Task: estimate the r2SCAN result for Ti6Fe7Al16 (space group Fm-3m).
Answer: mean formation energy of a set of vacancies 1.49 eV

Task: estimate the r2SCAN result for Ba₄RhPt₃Si₃Sb (space group R3, No. 146).
Answer: mean formation energy of a set of vacancies 2.08 eV

Q: What does r2SCAN give for Fe3Co2Al3 (space group R3m)?
A: The mean formation energy of a set of vacancies is 0.65 eV.

Q: What does r2SCAN give for Ti₃TcRu₂ (space group Cmmm, No. 65)?
A: The mean formation energy of a set of vacancies is 2.79 eV.

Q: What does r2SCAN give for Ho₃YBe₄Si₄ (space group P3̄m1, No. 164)?
A: The mean formation energy of a set of vacancies is 2.66 eV.

Q: What does r2SCAN give for Nb₂Si (space group Fddd, No. 70)?
A: The mean formation energy of a set of vacancies is 2.83 eV.

Q: What does r2SCAN give for B27 TiSi?
A: The mean formation energy of a set of vacancies is 2.34 eV.

Task: estimate the r2SCAN+rVV10 result for ThBi₂ (space group P4/nmm, No. 129).
Answer: mean formation energy of a set of vacancies 1.63 eV

Task: estimate the r2SCAN result for LaHf2Ir2 (space group I4/mmm).
Answer: mean formation energy of a set of vacancies 2.89 eV

Q: What does r2SCAN give for CoNiAl₂ (space group Fm3̄m, No. 225)?
A: The mean formation energy of a set of vacancies is 1.66 eV.

Task: estimate the r2SCAN result for Ti₆InGa₂ (space group C2/m, No. 12).
Answer: mean formation energy of a set of vacancies 0.97 eV

Task: estimate the r2SCAN result for Co₂TaAl (space group P4/mmm, No. 123).
Answer: mean formation energy of a set of vacancies 2.01 eV